Relaxed structures from a DFT study of interstitial O near the interface of SiO2 on Si3N4

They can include metastable forms and reference structures, such as a clean host or a free molecule. Learned potentials proposed many of the starting structures, and made any amorphous part.

A periodic cell (H11N81O76Si97), relaxed in r2SCAN:
265
Lattice="11.3 0 0 0 11.3 0 0.0291 0.0511 25.4063" pbc="T T T"
Si 1.272 8.119 0.122
Si 7.073 8.558 0.225
O 9.159 5.876 0.33
N 1.95 6.579 0.411
O 7.03 10.164 0.376
O 10.382 10.564 0.413
N 10.93 7.919 0.549
N 4.231 8.485 0.558
O 5.028 6.001 0.72
Si 9.667 2.306 0.754
O 11.135 2.967 0.99
Si 1.167 1.972 1.066
Si 6.131 4.851 1.057
N 1.655 9.509 1.126
N 2.668 10.606 1.056
Si 5.862 10.998 1.071
N 8.35 3.176 1.347
Si 3.489 3.821 1.301
Si 10.101 6.639 1.408
O 2.603 2.492 1.61
N 6.369 1.125 1.655
N 5.109 3.543 1.681
N 6.62 7.988 1.798
N 9.294 0.946 1.912
N 11.268 5.522 2.027
Si 1.583 6.145 1.994
Si 10.588 11.131 1.957
Si 7.831 1.699 2.164
Si 5.003 8.501 2.181
N 0.66 0.884 2.272
N 2.737 4.934 2.334
N 7.098 5.341 2.412
N 5.045 10.205 2.394
Si 5.512 2.186 2.705
Si 3.528 10.979 2.69
Si 8.032 3.978 2.841
Si 1.198 9.206 2.762
Si 7.391 6.965 2.934
N 9.162 7.121 2.878
N 10.878 9.796 2.994
N 1.483 7.543 3.149
H 10.139 9.107 3.095
N 4.217 1.256 3.498
N 7.046 2.642 3.457
Si 11.003 4.616 3.469
H 3.402 7.487 3.504
N 4.398 7.661 3.594
N 2.355 10.143 3.638
N 0.899 3.425 3.756
N 9.504 3.872 3.76
Si 2.408 4.234 3.848
Si 0.701 1.704 3.868
H 9.725 1.895 4.144
N 10.465 1.322 4.514
Si 9.643 6.723 4.524
N 6.804 7.418 4.547
N 2.412 5.655 4.737
N 11.14 5.99 4.671
Si 1.324 6.887 4.776
N 1.95 1.153 4.946
N 3.476 3.515 4.974
Si 3.532 1.842 5.055
N 8.398 5.564 5.084
Si 5.206 7.274 5.086
H 7.42 2.493 5.219
Si 1.891 10.736 5.182
Si 9.025 4.048 5.477
N 0.316 10.422 5.722
Si 10.273 0.317 5.816
N 9.241 7.786 5.832
Si 7.752 6.862 5.894
N 8.081 2.718 5.976
Si 3.327 4.98 5.95
N 4.867 5.7 5.976
N 1.842 7.689 6.239
N 3.057 10.141 6.308
N 8.908 10.682 6.283
H 10.787 5.09 6.436
H 5.558 10.657 6.423
N 5.044 8.284 6.537
N 4.195 1.519 6.646
N 10.117 4.382 6.71
Si 3.342 8.519 6.826
Si 9.277 9.079 6.897
Si 4.293 11.125 6.979
N 10.702 0.851 7.361
N 2.298 5.155 7.372
Si 5.784 5.284 7.397
N 6.995 6.563 7.38
Si 0.329 10.64 7.426
Si 7.465 2.496 7.557
N 6.05 3.549 7.618
N 7.68 9.164 7.748
Si 1.835 6.772 7.76
Si 6.315 8.137 7.844
Si 7.976 10.898 7.761
N 6.797 0.874 7.925
N 10.736 9.27 7.97
Si 4.67 2.544 8.062
N 1.615 0.216 8.17
N 0.564 3.169 8.264
Si 10.228 3.81 8.275
N 3.167 7.674 8.345
Si 0.52 1.506 8.428
N 8.912 2.721 8.532
Si 1.953 4.051 8.625
N 4.22 10.856 8.71
N 4.904 5.535 8.83
N 3.249 3.054 8.865
N 0.58 6.927 8.951
Si 5.667 0.382 9.249
N 8.874 11.164 9.204
Si 0.229 8.584 9.309
Si 4.305 7 9.449
Si 2.593 10.963 9.443
N 5.615 8.142 9.462
Si 9.399 1.464 9.607
N 10.209 4.851 9.635
H 5.284 4.959 9.573
N 5.108 1.878 9.704
N 1.688 9.536 9.869
N 11.086 1.285 9.994
N 1.713 4.814 10.168
H 9.391 4.774 10.223
Si 0.247 5.722 10.224
N 6.463 10.65 10.308
Si 3.57 2.288 10.413
N 2.42 0.983 10.685
Si 8.05 11.173 10.693
Si 5.861 9.137 10.843
N 10.9 8.668 10.902
N 8.433 1.573 11.007
N 3.872 6.479 11.04
H 8.791 7.031 11.063
Si 0.652 0.856 11.388
Si 2.931 5.008 11.355
Si 1.172 9.2 11.47
N 3.677 3.466 11.709
Si 9.971 7.525 11.783
N 11.166 6.235 11.857
O 7.036 8.733 11.93
N 4.46 9.172 11.913
N 8.704 10.741 12.245
Si 3.764 7.631 12.319
N 0.949 10.665 12.284
N 2.035 7.996 12.401
Si 9.081 1.154 12.513
N 10.781 1.579 12.613
O 2.236 5.398 12.786
O 5.617 4.735 12.923
Si 1.154 6.596 12.943
Si 7.431 9.926 13.01
N 6.085 11.056 13.044
Si 4.541 3.53 13.25
N 9.618 8.155 13.336
Si 4.603 10.242 13.319
H 10.185 8.975 13.532
O 3.261 11.134 13.533
O 5.424 2.239 13.594
O 8.051 1.613 13.709
N 4.654 7.043 13.756
Si 1.701 10.736 13.809
Si 6.012 5.956 13.91
O 7.461 6.745 13.894
Si 6.51 1.133 13.974
Si 0.124 1.87 14.143
O 1.234 3.035 14.158
O 0.836 6.858 14.522
Si 8.413 7.935 14.53
O 0.899 0.535 14.647
O 3.62 3.736 14.617
O 1.537 9.403 14.676
N 7.563 9.431 14.659
N 4.836 9.536 14.902
O 10.284 2.207 15.214
O 6.196 5.148 15.317
Si 4.512 7.905 15.25
Si 2.264 3.262 15.404
O 6.377 0.519 15.488
Si 1.529 8 15.46
Si 6.274 10.177 15.639
O 3.046 7.605 15.848
O 9.114 7.752 15.972
O 2.445 1.848 16.237
O 5.633 7.386 16.333
O 1.512 4.325 16.428
Si 6.327 5.952 16.711
Si 10.251 1.974 16.807
O 10.497 5.762 16.82
O 0.792 8.229 16.87
O 8.76 1.504 17.142
Si 9.3 6.764 17.234
O 6.141 9.938 17.247
O 0.097 0.944 17.265
O 7.821 6.076 17.335
Si 1.705 0.876 17.367
Si 0.209 4.634 17.388
O 1.98 10.552 17.475
O 10.572 3.341 17.574
O 5.464 5.106 17.744
Si 1.227 9.228 18.087
O 4.688 2.778 18.407
Si 7.979 1.759 18.525
O 7.29 3.227 18.55
Si 5.825 10.752 18.618
O 6.831 0.682 18.7
O 2.263 1.56 18.731
Si 5.821 3.891 18.733
O 9.668 7.484 18.653
O 4.372 0.145 18.773
O 11.122 9.675 18.763
O 0.632 5.074 18.869
O 2.123 8.345 19.139
Si 3.823 1.627 19.153
Si 9.969 8.828 19.528
O 9.059 1.478 19.687
O 8.565 9.607 19.693
O 6.032 9.812 19.928
O 5.803 4.607 20.177
O 3.866 6.51 20.158
Si 2.525 7.404 20.415
Si 0.745 4.938 20.473
O 3.91 2.077 20.702
O 1.851 3.788 20.733
Si 7.394 9.837 20.809
O 1.32 6.407 20.896
Si 4.883 5.601 21.063
O 10.518 8.7 21.063
Si 8.968 0.976 21.224
O 10.648 4.528 21.242
Si 3.15 3.241 21.529
O 7.659 11.318 21.463
O 10.221 11.334 21.609
O 2.884 8.371 21.662
O 4.029 4.539 21.946
O 7.371 8.684 21.946
O 8.974 2.389 22.016
O 5.828 6.547 21.955
Si 10.824 9.925 22.115
O 1.117 10.206 22.207
Si 10.056 3.536 22.428
Si 6.894 7.397 22.825
Si 2.219 9.22 22.843
O 2.689 2.52 22.873
O 11.32 2.696 22.954
O 8.148 6.454 23.237
O 10.238 9.462 23.542
Si 1.403 2.975 23.708
O 9.36 4.299 23.676
O 3.35 9.952 23.719
O 1.424 4.665 23.823
O 3.703 6.549 23.925
O 1.425 8.315 23.926
N 6.202 7.856 24.333
Si 8.407 5.366 24.429
Si 2.563 5.56 24.598
H 9.564 1.856 24.794
O 1.451 1.864 24.895
O 6.979 4.818 25.023
Si 4.763 7.203 25.005
Si 10.061 9.198 25.125
O 3.38 4.278 25.171
O 8.641 8.464 25.269
Si 3.77 10.094 25.272
O 4.85 11.29 25.261

A periodic cell (H11N81O76Si97, charge -1, net moment 1 μB), relaxed in r2SCAN:
265
Lattice="11.3 0 0 0 11.3 0 0.0291 0.0511 25.4063" pbc="T T T"
Si 3.323 9.979 0.181
N 1.872 6.475 0.347
Si 6.999 8.583 0.26
O 9.098 5.823 0.365
O 6.953 10.187 0.351
O 10.373 10.53 0.379
N 10.824 7.844 0.481
Si 9.689 2.277 0.729
O 5.003 5.994 0.778
N 4.205 8.467 0.766
N 1.749 9.305 0.809
O 11.154 2.953 0.937
Si 5.728 10.994 1.011
Si 1.205 1.981 1.081
Si 6.113 4.86 1.096
N 8.366 3.144 1.304
Si 3.5 3.845 1.336
O 3.097 0.015 1.369
Si 10.064 6.602 1.407
N 6.312 1.122 1.623
O 2.573 2.568 1.703
N 5.108 3.562 1.748
N 6.64 7.984 1.847
N 9.297 0.915 1.886
Si 10.611 11.116 1.912
N 11.264 5.519 2.023
Si 1.584 6.153 1.965
Si 7.811 1.652 2.092
N 0.649 0.901 2.259
Si 5.041 8.527 2.288
N 2.757 4.979 2.352
N 7.124 5.319 2.432
Si 1.38 9.234 2.518
N 5.146 10.212 2.513
Si 5.551 2.195 2.734
Si 8.067 3.941 2.798
N 9.171 7.109 2.896
H 10.359 9.015 2.9
N 11.038 9.77 2.87
Si 3.725 11.1 2.858
Si 7.407 6.951 2.955
N 1.539 7.569 3.066
N 7.107 2.607 3.43
Si 11.018 4.637 3.467
H 3.462 7.397 3.522
N 2.438 10.149 3.576
N 4.335 1.31 3.652
N 9.521 3.885 3.743
N 4.428 7.657 3.678
Si 0.714 1.717 3.85
N 0.908 3.447 3.776
Si 2.414 4.269 3.859
H 9.713 1.819 4.059
N 10.475 1.329 4.497
Si 9.668 6.738 4.536
N 6.833 7.397 4.587
N 2.429 5.698 4.743
N 11.179 6.032 4.657
Si 1.358 6.951 4.714
N 1.973 1.151 4.918
N 3.45 3.549 5.022
Si 3.537 1.884 5.112
N 8.454 5.567 5.135
Si 5.238 7.271 5.134
Si 1.903 10.715 5.104
H 7.427 2.489 5.202
Si 9.05 4.029 5.452
N 0.331 10.429 5.694
Si 10.289 0.327 5.799
Si 7.788 6.857 5.926
N 9.265 7.8 5.852
N 8.074 2.725 5.97
Si 3.321 5.018 5.965
N 4.873 5.712 6.021
N 1.865 7.722 6.22
N 3.065 10.164 6.286
N 8.92 10.702 6.287
H 10.887 4.988 6.363
H 5.553 10.7 6.431
N 5.072 8.304 6.571
N 4.178 1.552 6.706
N 10.199 4.299 6.651
Si 3.36 8.545 6.814
Si 9.295 9.099 6.899
Si 4.282 11.151 6.986
N 10.734 0.864 7.341
N 2.288 5.187 7.386
Si 5.797 5.297 7.426
N 7.015 6.572 7.413
Si 0.367 10.655 7.392
Si 7.472 2.508 7.553
N 6.065 3.564 7.654
Si 1.832 6.81 7.742
N 7.7 9.18 7.765
Si 7.987 10.913 7.761
N 6.805 0.887 7.936
Si 6.333 8.152 7.86
N 10.76 9.303 7.966
Si 4.678 2.57 8.095
N 1.635 0.225 8.174
Si 10.258 3.807 8.244
N 0.592 3.17 8.291
N 3.167 7.704 8.342
Si 0.534 1.508 8.427
N 8.928 2.734 8.522
Si 1.963 4.079 8.637
N 4.225 10.86 8.72
N 3.269 3.102 8.9
N 4.908 5.556 8.853
N 0.586 6.964 8.95
N 8.883 11.183 9.207
Si 5.67 0.392 9.252
Si 0.238 8.616 9.307
Si 4.299 7.025 9.448
N 5.619 8.157 9.478
Si 2.603 10.976 9.451
Si 9.406 1.484 9.604
N 10.219 4.873 9.591
H 5.286 4.993 9.607
N 5.106 1.881 9.728
N 1.696 9.555 9.884
N 11.089 1.292 9.994
H 9.368 4.842 10.133
N 1.705 4.84 10.177
Si 0.244 5.751 10.206
N 6.468 10.664 10.317
Si 3.57 2.305 10.429
N 2.421 0.999 10.695
Si 8.055 11.191 10.69
Si 5.86 9.153 10.85
N 10.896 8.696 10.9
N 8.435 1.593 11.004
N 3.862 6.501 11.045
H 8.787 7.059 11.043
Si 0.653 0.873 11.388
Si 2.923 5.029 11.361
Si 1.167 9.221 11.475
N 3.662 3.482 11.729
N 11.155 6.257 11.845
Si 9.965 7.549 11.771
O 7.03 8.749 11.943
N 4.456 9.19 11.922
Si 3.754 7.65 12.322
N 0.943 10.683 12.292
N 8.699 10.762 12.25
N 2.025 8.016 12.409
Si 9.075 1.176 12.512
N 10.775 1.597 12.616
O 2.224 5.417 12.792
O 5.598 4.747 12.934
Si 1.14 6.614 12.938
Si 7.426 9.947 13.013
N 6.077 11.073 13.052
Si 4.522 3.543 13.266
N 9.605 8.166 13.328
Si 4.598 10.256 13.328
H 10.172 8.985 13.529
O 3.253 11.144 13.548
O 5.41 2.254 13.613
O 8.039 1.637 13.704
N 4.64 7.061 13.763
Si 1.691 10.748 13.816
Si 5.994 5.97 13.917
O 7.446 6.753 13.898
Si 6.502 1.15 13.98
Si 0.108 1.879 14.151
O 1.21 3.052 14.183
O 0.818 6.873 14.519
Si 8.403 7.944 14.525
O 3.6 3.741 14.636
O 0.887 0.547 14.653
O 1.519 9.418 14.685
N 7.56 9.445 14.662
N 4.833 9.55 14.911
O 10.258 2.195 15.219
O 6.17 5.16 15.323
Si 4.499 7.921 15.258
Si 2.247 3.264 15.426
O 6.378 0.532 15.493
Si 1.51 8.011 15.463
Si 6.274 10.188 15.646
O 3.03 7.622 15.849
O 9.106 7.751 15.964
O 2.425 1.842 16.246
O 5.615 7.396 16.341
O 1.502 4.324 16.456
Si 6.308 5.96 16.718
Si 10.225 1.969 16.814
O 10.485 5.758 16.812
O 0.767 8.229 16.87
O 8.735 1.505 17.155
Si 9.287 6.76 17.226
O 0.075 0.943 17.273
O 7.809 6.074 17.32
O 6.151 9.943 17.252
Si 1.683 0.869 17.379
Si 0.187 4.632 17.404
O 1.946 10.543 17.493
O 10.545 3.34 17.57
O 5.452 5.121 17.758
Si 1.193 9.215 18.104
O 4.671 2.782 18.369
Si 7.958 1.765 18.543
O 7.269 3.234 18.559
O 9.644 7.471 18.646
Si 5.814 10.753 18.625
O 4.357 0.146 18.735
O 6.809 0.691 18.714
O 2.249 1.558 18.735
Si 5.795 3.894 18.741
O 11.081 9.66 18.769
O 0.581 5.065 18.89
Si 3.818 1.629 19.131
O 2.088 8.322 19.143
Si 9.93 8.808 19.54
O 9.037 1.481 19.701
O 8.515 9.567 19.71
O 5.998 9.817 19.936
O 5.762 4.591 20.19
O 3.835 6.482 20.162
Si 2.501 7.389 20.431
Si 0.732 4.913 20.494
O 3.936 2.085 20.671
O 1.853 3.768 20.702
Si 7.352 9.815 20.839
O 1.3 6.385 20.904
Si 4.846 5.587 21.09
O 10.477 8.657 21.062
Si 8.956 0.952 21.234
O 10.653 4.479 21.278
Si 3.139 3.212 21.517
O 7.641 11.301 21.468
O 10.208 11.295 21.573
O 2.867 8.358 21.663
O 8.975 2.354 22.041
O 3.997 4.515 21.968
O 5.782 6.537 21.977
O 7.298 8.672 21.978
Si 10.781 9.883 22.121
O 1.068 10.133 22.237
Si 10.047 3.503 22.474
O 2.658 2.427 22.812
Si 6.813 7.397 22.89
Si 2.11 9.076 22.89
O 11.298 2.656 23.025
O 8.074 6.448 23.28
O 10.128 9.453 23.523
Si 1.426 2.913 23.709
O 9.316 4.293 23.679
O 1.194 8.026 23.738
O 1.485 4.596 23.758
O 3.708 6.551 23.979
O 3.097 9.701 23.952
N 6.119 7.863 24.387
Si 8.35 5.344 24.453
Si 2.585 5.502 24.575
H 9.581 1.81 24.775
O 1.541 1.839 24.921
O 6.928 4.79 25.047
Si 4.692 7.251 25.121
Si 9.986 9.17 25.11
O 3.399 4.235 25.186
N 4.63 11.16 25.169
O 8.557 8.471 25.27
Si 1.165 8.004 25.367

A periodic cell (H11N81O76Si97, charge -2), relaxed in r2SCAN:
265
Lattice="11.3 0 0 0 11.3 0 0.0291 0.0511 25.4063" pbc="T T T"
O 1.609 3.603 0.156
O 6.347 10.203 0.171
N 1.843 6.472 0.258
Si 6.908 8.682 0.262
Si 3.187 9.78 0.292
O 10.49 10.607 0.343
O 8.928 5.938 0.385
N 10.729 7.855 0.39
Si 9.484 2.119 0.662
N 4.201 8.457 0.805
N 1.658 9.268 0.837
O 5.037 6.117 0.881
Si 1.142 2.047 0.972
O 10.887 2.77 0.978
Si 3.27 3.721 1.084
Si 5.979 4.822 1.086
N 3.758 11.162 1.091
N 8.201 3.031 1.27
Si 5.48 10.929 1.292
Si 10.002 6.619 1.38
N 6.172 1.079 1.62
N 4.951 3.541 1.689
O 2.632 2.337 1.759
N 9.13 0.761 1.878
N 11.188 5.497 1.933
Si 1.53 6.084 1.857
N 6.662 8.035 1.851
Si 10.592 11.141 1.906
Si 7.68 1.57 2.121
N 0.626 0.897 2.233
N 2.689 4.905 2.236
N 7.054 5.281 2.413
Si 5.035 8.449 2.359
Si 1.286 9.176 2.532
Si 5.413 2.221 2.692
Si 7.976 3.881 2.745
N 5.187 10.077 2.819
Si 7.385 6.915 2.921
N 9.143 7.085 2.893
H 10.256 9.032 2.913
N 10.968 9.753 2.85
Si 3.729 11.037 2.877
N 1.472 7.516 3.004
N 6.987 2.58 3.425
Si 10.965 4.584 3.368
H 3.658 6.857 3.41
N 2.361 10.166 3.496
N 4.295 1.244 3.668
N 0.868 3.422 3.712
N 9.456 3.847 3.67
Si 2.4 4.209 3.745
N 4.403 7.49 3.664
Si 0.685 1.693 3.783
H 9.667 1.683 3.956
N 10.445 1.316 4.478
Si 9.66 6.686 4.518
N 11.163 5.967 4.599
Si 1.345 6.885 4.637
N 6.828 7.349 4.58
N 2.431 5.644 4.655
N 1.917 1.134 4.916
N 3.419 3.502 4.957
Si 3.489 1.844 5.088
N 8.458 5.521 5.144
Si 5.237 7.189 5.125
Si 1.864 10.708 5.063
H 7.362 2.472 5.168
Si 9.035 3.963 5.388
N 0.306 10.387 5.671
Si 10.271 0.303 5.769
N 9.265 7.756 5.845
N 8.03 2.689 5.931
Si 3.288 4.961 5.897
Si 7.786 6.812 5.914
N 4.846 5.651 6.005
N 1.851 7.664 6.159
N 3.044 10.13 6.228
H 10.938 4.831 6.261
N 8.908 10.669 6.273
H 5.529 10.668 6.412
N 5.053 8.259 6.536
N 10.223 4.178 6.572
N 4.14 1.524 6.694
Si 3.336 8.503 6.751
Si 9.284 9.064 6.876
Si 4.252 11.119 6.953
N 10.724 0.833 7.317
N 2.26 5.144 7.335
Si 5.77 5.257 7.41
N 6.989 6.536 7.396
Si 0.351 10.623 7.364
Si 7.453 2.475 7.518
N 6.046 3.528 7.647
Si 1.812 6.773 7.689
N 7.684 9.146 7.747
Si 7.972 10.879 7.74
Si 6.312 8.12 7.828
N 6.788 0.853 7.915
N 10.749 9.277 7.954
Si 4.657 2.534 8.074
N 1.62 0.185 8.155
Si 10.254 3.764 8.186
N 0.587 3.132 8.281
N 3.143 7.674 8.295
Si 0.523 1.471 8.406
N 8.913 2.703 8.489
Si 1.953 4.052 8.607
N 4.208 10.825 8.693
N 4.881 5.532 8.835
N 3.262 3.085 8.891
N 0.581 6.941 8.925
Si 5.653 0.357 9.224
N 8.864 11.159 9.191
Si 0.237 8.591 9.288
Si 4.271 7.008 9.415
Si 2.594 10.947 9.431
N 10.215 4.842 9.535
N 5.597 8.137 9.455
Si 9.393 1.46 9.578
H 5.261 4.979 9.595
N 5.087 1.843 9.71
N 1.695 9.527 9.875
N 11.076 1.258 9.977
H 9.328 4.886 10.015
N 1.693 4.817 10.151
Si 0.231 5.726 10.172
N 6.454 10.642 10.303
Si 3.56 2.283 10.414
N 2.408 0.976 10.678
Si 8.041 11.175 10.677
Si 5.854 9.128 10.831
N 10.892 8.674 10.884
N 8.432 1.576 10.987
N 3.843 6.485 11.023
H 8.778 7.043 11.033
Si 2.907 5.01 11.338
Si 0.643 0.854 11.373
Si 1.16 9.201 11.463
N 3.652 3.464 11.718
N 11.147 6.235 11.822
Si 9.96 7.531 11.756
O 7.026 8.734 11.932
N 4.455 9.165 11.912
N 8.691 10.751 12.241
Si 3.749 7.627 12.307
N 0.932 10.664 12.283
N 2.019 8 12.403
Si 9.072 1.166 12.497
N 10.777 1.591 12.613
O 2.212 5.399 12.773
O 5.597 4.725 12.935
Si 1.13 6.598 12.926
Si 7.424 9.928 13.009
N 6.076 11.056 13.042
Si 4.507 3.53 13.261
N 9.603 8.155 13.316
Si 4.601 10.232 13.315
H 10.171 8.975 13.508
O 3.256 11.119 13.526
O 5.389 2.234 13.609
O 8.027 1.633 13.682
N 4.651 7.042 13.747
Si 1.694 10.737 13.802
Si 6.005 5.953 13.91
O 7.455 6.743 13.883
Si 6.494 1.137 13.966
Si 0.111 1.879 14.153
O 1.178 3.084 14.234
O 0.814 6.867 14.511
Si 8.41 7.93 14.525
O 0.929 0.564 14.633
O 3.588 3.742 14.631
O 1.512 9.413 14.681
N 7.558 9.43 14.666
N 4.836 9.535 14.903
O 10.248 2.146 15.221
Si 4.51 7.903 15.242
O 6.204 5.153 15.318
O 6.379 0.522 15.482
Si 2.241 3.29 15.459
Si 1.518 8.003 15.459
Si 6.264 10.183 15.66
O 3.039 7.599 15.819
O 9.127 7.723 15.956
O 2.439 1.87 16.277
O 5.627 7.385 16.33
O 1.532 4.356 16.507
Si 6.323 5.95 16.721
Si 10.25 1.97 16.824
O 10.522 5.782 16.902
O 0.821 8.235 16.886
O 8.76 1.518 17.18
O 0.107 0.951 17.282
O 7.817 6.092 17.344
Si 9.303 6.778 17.262
O 6.103 9.976 17.272
Si 1.716 0.893 17.416
Si 0.224 4.645 17.487
O 1.996 10.567 17.495
O 10.575 3.35 17.556
O 5.445 5.094 17.728
Si 1.245 9.24 18.113
O 4.658 2.811 18.535
Si 7.976 1.796 18.561
O 7.269 3.254 18.55
O 6.837 0.709 18.71
O 9.651 7.529 18.663
O 11.119 9.695 18.739
Si 5.82 10.789 18.668
O 2.252 1.571 18.785
Si 5.805 3.925 18.78
O 4.372 0.185 18.857
O 0.608 5.023 18.987
O 2.136 8.38 19.178
Si 3.795 1.654 19.286
Si 9.992 8.858 19.56
O 9.05 1.553 19.727
O 8.583 9.616 19.761
O 6.064 9.857 19.972
O 5.847 4.704 20.18
O 3.854 6.529 20.221
Si 2.539 7.461 20.492
Si 0.789 4.949 20.616
O 3.854 2.062 20.834
O 1.898 3.792 20.808
O 1.328 6.463 20.923
Si 7.417 9.875 20.881
Si 4.887 5.622 21.117
O 10.612 8.735 21.058
Si 9.035 1.02 21.262
O 10.688 4.554 21.375
O 7.718 0.062 21.505
O 10.296 0.055 21.535
Si 3.127 3.244 21.723
O 2.929 8.477 21.697
O 4.125 4.502 21.99
O 5.811 6.613 21.969
O 7.337 8.741 22.024
O 9.1 2.398 22.087
Si 10.884 9.968 22.127
O 1.166 10.268 22.286
Si 10.114 3.583 22.595
Si 6.831 7.447 22.903
Si 2.22 9.225 22.942
O 2.723 2.474 23.056
O 0.053 2.85 23.253
O 8.079 6.49 23.29
O 1.733 4.776 23.412
O 10.163 9.518 23.49
O 9.245 4.324 23.743
O 1.263 8.189 23.741
Si 1.485 2.954 24.022
O 3.742 6.726 23.954
O 3.232 9.861 24.041
Si 2.679 5.542 24.448
N 6.147 7.865 24.405
Si 8.253 5.369 24.472
H 9.315 1.664 24.711
O 1.339 1.454 24.892
O 6.829 4.8 25.031
O 3.764 4.461 25.063
Si 4.725 7.26 25.14
Si 9.991 9.293 25.085
Si 1.094 7.972 25.333
O 8.471 8.911 25.328
